Simulation summary

Crystal & Space group & Case & Theory & Result \\
\hline
antiferrodistortive strontium titanate & - & point defect $\mathrm{N_{O}}$ (6-fold site), dopant: N, 4.17% & r²SCAN & total spin magnetic moment of the cell 1 Bohr magnetons; largest on-site spin moment 0.463 Bohr magnetons \\
RhAuCu4 & F-43m & neutral Au-on-Cu antisite, 24-atom cell & GGA-PBEsol & N(E) within ~0.4 eV of E$_F$ 0.467 states/eV per atom \\
GeS$_2$Se$_2$Sn & P2$_1$/m, no. 11 & two-dimensional crystal, 4-layer & rev-vdW-DF2 & ionization potential (IP) 5.92 eV \\
CMo$_5$N$_5$Nb & Pm, no. 6 & - & PET-MAD-S 1.6 (machine-learned potential) & bulk modulus 253 GPa \\
HfN$_4$O$_6$Ti$_5$ & Cm, no. 8 & point defect $\mathrm{P_{N}}$ (site 1 of 4), substitution level 1/12 & r2SCAN+D3(BJ)-ATM & substitutional energy 3.05 eV \\
Cr$_5$KSe$_8$ & C2/m, no. 12 & - & TASK & largest on-site spin moment 3.483 Bohr magnetons \\
MgZn3Si2O8 & Imm2 & neutral O vacancy (next to 1 Mg, 1 Si and 2 Zn), 28-atom cell & DD-r2SCANH & theoretical max. energy gap near E$_F$ 3.553 eV; theoretical E$_{gap}$ (HOMO-LUMO) 3.553 eV \\
BiCaLi & Pnma, no. 62 & (100) surface, 15.4 Å thin film & HSE12s & theoretical lowest direct band-gap energy E$_{dir}$ 0.856 eV \\